Calculated properties

orthorhombic Y6MgFe2 [Immm]
functional: r²SCAN
mean energy of a set of vacancies: 0.96 eV